InGaZnO₄ (amorphous), O atom (bonded to 2 In and 1 Ga; 3.22 Å from the defect) at an O vacancy (charge 0; the missing O was bonded to 2 In and 1 Ga; nearest metals Ga at 1.7 Å, In at 1.9 Å, In at 2.7 Å, In at 3.5 Å and In at 3.6 Å) | HSE06 on r²SCAN geometries (remark: such values missed their lab check; a learned potential made the glass) | quadrupole coupling C_Q of ¹⁷O 5.79 MHz